Calculated properties

At the rMGGAC level, a sheet of HfTaSe2Te2 (space group P2/m) (3 layers) shows a work function of 4.74 eV.
According to DFT-LDA, zinc substituting for magnesium in Ba3MgO (space group Pm-3m) (1 of 8 replaced) has a density of states within about 0.4 eV of the Fermi level of 0.882 states/eV per atom.
According to PET-OMat-S (machine-learned potential), the SrAg2InGa(010) surface (space group Imm2) (6.7-Å-thick slab) has a surface energy of 0.65 J/m².
At the DFT (PBEsol) level, the YZnAsO(11-20) surface (space group R-3m) (3.9-Å-thick slab) shows an ionization potential of 4.75 eV.